Calculated properties

Q: What does r²SCAN+SOC give for a Mg dopant on a Pt site (Mg_Pt) in L12 Cu3Pt (substituted fraction x = 1/8)?
A: The density of states within about 0.4 eV of the Fermi level is 0.342 states/eV per atom.

Q: What does LDA give for a (110) slab of niobium diphosphide (NbP2) in C2/m, no. 12 (film 9.0 angstroms in thickness) (remark: doubtful: it includes the strain energy of another functional's geometry)?
A: The surface energy is 1.9 J/m2.

Q: What does HSEsol give for a (101) slab of rubidium hexabromotellurate(IV) (Rb2TeBr6) in I4/m, no. 87 (film 18.6 angstroms in thickness)?
A: The theoretical smallest direct gap is 2.895 eV.

Q: What does PBEsol+DMFT give for BaSrV4Mo2O16 in C2/m?
A: The largest lasting moment of a d shell in the paramagnet is 1.311 μB and the largest instantaneous moment of a d shell is 1.919 μB.

Task: estimate the HSE06 result for a freestanding sheet of CrLiBr4 in P2/m, no. 10 (3-layer slab).
Answer: theoretical band gap 2.3 eV

Task: estimate the r2SCAN result for the (111) BiCs2F6 surface in Fm-3m, no. 225 (film 10.7 angstroms in thickness).
Answer: mean distance to the nearest neighbour 2.368 Å, distance between the film's outermost nuclei 7.718 Å and shortest distance between two atoms 2.131 Å

Task: estimate the PET-OMat-S (machine-learned potential) result for SrAu2ZnGa in I-4m2.
Answer: volume 22 Å³/atom

Q: What does HSE06 give for Bi substituting for Te (next to 4 Pb and 2 Sn) in Pb3SnSe2Te2 in P1 (1 in 8) (remark: doubtful: it includes the strain energy of another functional's geometry)?
A: The substitution energy is 1.6 eV.

Q: What does r2SCAN give for WPt5 in R32?
A: The lattice constant a is 4.815 Å and the lattice constant c is 13.66 Å.

Task: estimate the r2SCAN result for a Ga dopant on a Ti site (Ga_Ti) in dibarium titanate (Ba2TiO4) in P2_1/c, no. 14 (substituted fraction x = 1/4).
Answer: substitution energy 6.2 eV

Task: estimate the PBEsol result for Ga2In2PSb3 in Amm2, no. 38.
Answer: theoretical band gap 0.0 eV

Task: estimate the MVS result for the (110) ordered PdIn0.5Al0.5 surface in P4/mmm, no. 123 (film 4.3 angstroms in thickness) (remark: doubtful).
Answer: work function 4.6 eV

Task: estimate the HSE06 result for a Co dopant on a Ga site (Co_Ga) (6-fold site) in a sheet of digallium trisulfide (Ga2S3) (substituted fraction x = 1/16) (remark: doubtful).
Answer: ionization energy 7.3 eV

Q: What does BEEF-vdW give for Hf substituting for Ti (14-fold site) in Ti5Si4 in P41212 (1 in 20)?
A: The density of states within about 0.4 eV of the Fermi level is 0.647 states/eV per atom.

Q: What does MACE-MPA-0 (machine-learned potential) give for Sn4Au2Pd in C2/m, no. 12?
A: The bulk modulus is 62 GPa.

Task: estimate the N12 result for Rb2AsOF5 in I4mm (remark: doubtful).
Answer: hole mass (harmonic mean over directions) 5.307 m_e

Task: estimate the PBEsol result for the (101) Au2PtMg3 surface in P4/mmm, no. 123 (film 9.1 angstroms in thickness).
Answer: surface energy 1.3 J/m2

Q: What does PBEsol give for a (100) slab of ytterbium vanadate (YbVO4) in I4_1/amd, no. 141 (film 10.5 angstroms in thickness) (remark: 4f levels left out)?
A: The ionization energy is 7.4 eV.

Q: What does LDA give for a freestanding sheet of In2ScSe4 in R-3m, no. 166 (2-layer slab)?
A: The work function is 4.2 eV.

Task: estimate the LDA result for a sheet of Mo5Se9Te in Cm (2 layers) (remark: doubtful).
Answer: ionization energy 5.5 eV

Q: What does r²SCAN+rVV10 give for the (10-10) surface of Nb6FeAs2 in P-62m (6.1 Å film)?
A: The work function is 4.3 eV.

Task: estimate the HSE03 result for GaRh2Hf in I4/mmm, no. 139.
Answer: density of states within about 0.4 eV of the Fermi level 0.223 states/eV per atom

Q: What does HSE06 give for the (100) surface of CuSn2GaO4 in C2/m (5.6 Å film)?
A: The theoretical band gap is 3.0 eV.

Task: estimate the r2SCAN result for a neutral As-on-P antisite (site 4 of 6) in Ga3AlP3As in Pmm2 (32-atom cell).
Answer: mean outward shift of the defect site's first shell of neighbours 0.056 Å and largest shift of a host atom 0.060 Å

Task: estimate the HSE06 result for a neutral O vacancy (V_O) (site 1 of 4) in Cd3LiRbO4 in Cm, no. 8 (27-atom host supercell, chemical potentials taken from the elemental phases) (remark: doubtful: it includes the strain energy of another functional's geometry).
Answer: defect formation energy 2.9 eV

Q: What does mBEEF give for a neutral Mo vacancy (Vac_Mo) in AlMoV6 in Pm-3, no. 200 (calculated in a cell of 32 atoms)?
A: The density of states within about 0.4 eV of the Fermi level is 1.153 states/eV per atom.

Q: What does r²SCAN+D3(BJ) give for a Te dopant on a Se site (Te_Se) (next to 1 Hf and 2 Ta) in TaHf2TiSe8 in C2/m, no. 12 (substituted fraction x = 1/24)?
A: The lattice constant a is 13.97 Å, the lattice constant b is 3.636 Å, the lattice constant c is 12.63 Å, the mean distance from the doped site to its 3 nearest neighbours is 2.820 Å and the change in volume per atom is 1.177 %.

Task: estimate the v2-sregTM result for the (010) surface of Sr3SSe2 in Immm (6.1 Å film).
Answer: electron affinity 2.0 eV

Task: estimate the r2SCAN result for Al2Nb3C in P4_132, no. 213.
Answer: lattice constant a 7.092 Å

Task: estimate the AM05 result for a Cd dopant on a Li site (Cd_Li) in AgBa2LiP2 in P-6m2, no. 187 (substituted fraction x = 1/4) (remark: doubtful: it includes the strain energy of another functional's geometry).
Answer: substitution energy 0.9 eV

Task: estimate the PBEsol result for the (0001) surface of Co3Ni in P63/mmc (7.9 Å film).
Answer: work function 5.2 eV

Task: estimate the PBEsol result for the (11-20) ZnLi4N2 surface in R-3m, no. 166 (film 9.0 angstroms in thickness).
Answer: electron affinity 2.7 eV